Within r2SCAN meta-GGA, the (311) facet of LaLuWB6 (Pbam) is found to have a γ_surf of 2.22 J m-2.

The (103) facet of Ba3MgGeN4 (Pnna) was studied in r2SCAN meta-GGA (remark: perhaps lowered by a distortion), where its γ_surf equals 0.88 J m-2.

The (0001) facet of Na3TaNb2O6 (P-6m2) was studied in r2SCAN meta-GGA (remark: may be polar), where its γ_surf equals 1.02 J m-2.

Within r2SCAN+rVV10, the (0001) facet of tin telluride (P6_3mc) is found to have a γ_surf of 0.38 J m-2.

Within r2SCAN meta-GGA, the (0001) facet of Mg2WMoN4 (P-6m2) is found to have a γ_surf of 2.70 J m-2.

Within r2SCAN meta-GGA, the (111) facet of HfZrOs2 (Fm-3m) is found to have a γ_surf of 3.00 J m-2.

The (11-20) facet of Ga3AlN4 (P6_3mc) was studied in r2SCAN meta-GGA, where its γ_surf equals 2.04 J m-2.

When Zr (α (hcp), P63/mmc) is measured, the mean surface energy is 1.9 J/m². Within r2SCAN+D4, the (10-14) facet of zirconium (R-3m) is found to have a γ_surf of 1.77 J m-2.

The (0001) facet of K3Sr2P (R-3m) was studied in r2SCAN meta-GGA, where its γ_surf equals 0.12 J m-2.

The (021) facet of MgZnSi (Cmmm) was studied in r2SCAN meta-GGA (remark: perhaps lowered by a distortion), where its γ_surf equals 0.43 J m-2.

The (103) surface of PbTh2O2 (I4/mmm) was studied in r2SCAN meta-GGA, where its γ_surf equals 0.94 J m-2.

Within r2SCAN meta-GGA, the (31-1) facet of Hf2TiNb3O9N3 (P2_1) is found to have a γ_surf of 1.36 J m-2.

The (010) facet of ZrW2N4 (Cc) was studied in r2SCAN meta-GGA, where its γ_surf equals 2.93 J m-2.

The (111) facet of In7Si2O8 (Fm-3m) was studied in DFT (PBEsol), where its γ_surf equals 0.12 J m-2.

Within r2SCAN meta-GGA, the (130) facet of Ca2YC6 (Immm) is found to have a γ_surf of 0.57 J m-2.

The (11-1) surface of HfNbO3N (P21) was studied in r2SCAN meta-GGA, where its γ_surf equals 1.42 J m-2.

Within r2SCAN meta-GGA, the (110) facet of HfNiGe (F-43m) (spin polarization neglected) is found to have a γ_surf of 2.39 J m-2.

The (010) facet of CdZn2O3 (Imm2) was studied in r2SCAN meta-GGA, where its γ_surf equals 1.08 J m-2.

Within r2SCAN meta-GGA, the (110) surface of CuZn2GaS4 (I-42m) is found to have a γ_surf of 0.56 J m-2.

The (110) facet of Pb2GeTa4O13 (P2_1) was studied in r2SCAN meta-GGA, where its γ_surf equals 0.91 J m-2.

The (210) surface of RhIrO4 (P-421m) was studied in r2SCAN meta-GGA, where its γ_surf equals 1.97 J m-2.

Within r2SCAN meta-GGA, the (211) facet of AgGaSi2P4 (I-4) (remark: may be polar) is found to have a γ_surf of 0.95 J m-2.

Within r2SCAN meta-GGA, the (01-12) surface of Sc2(CN2)3 (R-3c) is found to have a γ_surf of 0.55 J m-2.

The (130) facet of HgBe4Te5 (I-4) was studied in r2SCAN meta-GGA, where its γ_surf equals 0.46 J m-2.